{"compound": "SnRuAs2", "space_group": "R3m, rhombohedral", "method": "PBE", "density of states within about 0.2 eV of the Fermi energy [states/eV per atom]": 0.601, "⟨v_F⟩ [10⁵ m/s]": 4.738}
{"compound": "TiVS3Se", "space_group": "P3m1, trigonal", "method": "LDA", "density of states within about 0.2 eV of the Fermi energy [states/eV per atom]": 0.653, "largest local spin magnetic moment μ_spin [μB]": 0.004, "spin polarization ratio near the Fermi energy [%]": -7.30}
{"compound": "lutetium nickel borocarbide (LuNi2B2C)", "space_group": "I4/mmm, tetragonal", "method": "PBE", "density of states within about 0.2 eV of the Fermi energy [states/eV per atom]": 0.480}
{"compound": "TaTiSi2", "space_group": "R-3m, rhombohedral", "method": "PBEsol", "density of states within about 0.2 eV of the Fermi energy [states/eV per atom]": 0.603, "⟨v_F⟩ [10⁵ m/s]": 4.047}
{"compound": "BaNi2Ge2", "space_group": "I4/mmm", "method": "PBE", "density of states within about 0.2 eV of the Fermi energy [states/eV per atom]": 0.629}
{"compound": "Ge7C", "space_group": "P3m1, trigonal", "method": "LDA", "remark": "doubtful", "density of states within about 0.2 eV of the Fermi energy [states/eV per atom]": 0.084}
{"compound": "nickel oxide (NiO)", "system": "nanosheet", "method": "PBEsol", "density of states within about 0.2 eV of the Fermi energy [states/eV per atom]": 0.703, "spin polarization ratio near the Fermi energy [%]": -37.24, "largest local spin magnetic moment μ_spin [μB]": 0.846}
{"compound": "HfZrNi6", "space_group": "P-6m2", "system": "+1% uniaxial strain along [11-20]", "method": "revPBE", "density of states within about 0.2 eV of the Fermi energy [states/eV per atom]": 0.261}
{"compound": "CsCl-type cobalt aluminide", "method": "r2SCAN", "density of states within about 0.2 eV of the Fermi energy [states/eV per atom]": 0.372, "⟨v_F⟩ [10⁵ m/s]": 2.972}
{"compound": "PdNi3Si4", "space_group": "Pm, monoclinic", "method": "vdW-DF", "density of states within about 0.2 eV of the Fermi energy [states/eV per atom]": 0.277}
{"compound": "Pt2GeSi", "space_group": "Pmn21", "system": "+1.2% shear strain between [001] and [100]", "method": "LDA", "density of states within about 0.2 eV of the Fermi energy [states/eV per atom]": 0.237}
{"compound": "Ag3Cu2NiSn2", "space_group": "R3m", "system": "at 4 GPa", "method": "LDA", "density of states within about 0.2 eV of the Fermi energy [states/eV per atom]": 0.347}
{"compound": "CsCl-type AgLi", "space_group": "Pm-3m, cubic", "method": "PBE", "density of states within about 0.2 eV of the Fermi energy [states/eV per atom]": 0.292, "VRH shear modulus G [GPa]": 13.61, "Young's modulus (Voigt–Reuss–Hill average) [GPa]": 36.87, "stiffness matrix element C11 [GPa]": 47.18, "stiffness matrix element C12 [GPa]": 39.88, "stiffness matrix element C44 [GPa]": 30.05}
{"compound": "Ta2NbCN2", "space_group": "P3m1, trigonal", "method": "r2SCAN", "density of states within about 0.2 eV of the Fermi energy [states/eV per atom]": 0.394}
{"compound": "SbGaSe2Te", "space_group": "Pm, monoclinic", "method": "PBE+D3(BJ)", "density of states within about 0.2 eV of the Fermi energy [states/eV per atom]": 0.316}
{"compound": "IrCo5", "space_group": "Amm2, orthorhombic", "system": "at 6 GPa", "method": "r2SCAN+rVV10", "density of states within about 0.2 eV of the Fermi energy [states/eV per atom]": 0.815, "spin polarization ratio near the Fermi energy [%]": -48.50, "largest local spin magnetic moment μ_spin [μB]": 1.906}
{"compound": "PbCaNb2O6", "space_group": "P4/mmm, tetragonal", "method": "LDA", "density of states within about 0.2 eV of the Fermi energy [states/eV per atom]": 0.329}
{"compound": "ordered Hf0.5Zr0.5Br1.5Cl1.5", "space_group": "P31m, trigonal", "system": "at 1.5 GPa", "method": "LDA", "remark": "doubtful: the average over energy may be far from the value at the Fermi level itself, and can even change the other way", "density of states within about 0.2 eV of the Fermi energy [states/eV per atom]": 0.345}
{"compound": "SnGe", "space_group": "F222", "system": "-1.2% biaxial strain in the (100) plane", "method": "PBEsol", "density of states within about 0.2 eV of the Fermi energy [states/eV per atom]": 0.441, "strain energy [meV per atom]": 2.737, "average in-plane normal stress (+ tensile, − compressive) [GPa]": -1.600}
{"compound": "Ag2ZnPbS4", "space_group": "I-42m", "system": "-1.2% biaxial strain in the (100) plane", "method": "PBEsol", "remark": "doubtful", "density of states within about 0.2 eV of the Fermi energy [states/eV per atom]": 0.276}
{"compound": "cupric oxide (CuO)", "space_group": "P4/nmm, tetragonal", "method": "rev-vdW-DF2", "density of states within about 0.2 eV of the Fermi energy [states/eV per atom]": 0.491, "⟨v_F⟩ [10⁵ m/s]": 4.793}
{"compound": "RuCo3Si4", "space_group": "R3, rhombohedral", "system": "+2% biaxial strain in the (0001) plane, other dimensions held", "method": "PBEsol", "density of states within about 0.2 eV of the Fermi energy [states/eV per atom]": 0.615, "spin polarization ratio near the Fermi energy [%]": -45.32, "largest local spin magnetic moment μ_spin [μB]": 0.270, "strain energy [meV per atom]": 14.12, "average in-plane normal stress (+ tensile, − compressive) [GPa]": 9.501}
{"compound": "orthorhombic nickel germanide", "space_group": "Pnma, orthorhombic", "system": "at 6 GPa", "method": "LDA (VWN)", "density of states within about 0.2 eV of the Fermi energy [states/eV per atom]": 0.276}
{"compound": "Li2CaSnO4", "space_group": "P-3m1, trigonal", "method": "PBE+D3(BJ)", "remark": "doubtful", "density of states within about 0.2 eV of the Fermi energy [states/eV per atom]": 0.154}
{"compound": "PbSiCSn", "space_group": "Pmm2, orthorhombic", "system": "on the lattice of GeSiCSn", "method": "LDA", "remark": "doubtful", "density of states within about 0.2 eV of the Fermi energy [states/eV per atom]": 0.271, "⟨v_F⟩ [10⁵ m/s]": 8.257}
{"compound": "rock salt titanium nitride", "space_group": "Fm-3m, cubic", "method": "rSCAN", "density of states within about 0.2 eV of the Fermi energy [states/eV per atom]": 0.416, "⟨v_F⟩ [10⁵ m/s]": 7.180}
{"compound": "HgGaSeTe", "space_group": "P4/mmm, tetragonal", "method": "r2SCAN", "density of states within about 0.2 eV of the Fermi energy [states/eV per atom]": 0.344, "⟨v_F⟩ [10⁵ m/s]": 8.891}
{"compound": "Pd", "space_group": "Fm-3m", "method": "PBE", "density of states within about 0.2 eV of the Fermi energy [states/eV per atom]": 2.120, "⟨v_F⟩ [10⁵ m/s]": 2.940}
{"compound": "Mo2Co", "space_group": "Fm-3m, cubic", "system": "at 3 GPa", "method": "LDA", "density of states within about 0.2 eV of the Fermi energy [states/eV per atom]": 1.209}
{"compound": "AlWMo2", "space_group": "P2/m, monoclinic", "system": "+1.6% biaxial strain in the (100) plane, other dimensions held", "method": "SCAN", "density of states within about 0.2 eV of the Fermi energy [states/eV per atom]": 0.636, "⟨v_F⟩ [10⁵ m/s]": 4.363}
{"compound": "TiSn2Se6", "space_group": "C2/m, monoclinic", "method": "LDA", "density of states within about 0.2 eV of the Fermi energy [states/eV per atom]": 0.338}
{"compound": "Co3PtSi4", "space_group": "R3, rhombohedral", "system": "at 4 GPa", "method": "r2SCAN", "density of states within about 0.2 eV of the Fermi energy [states/eV per atom]": 0.406}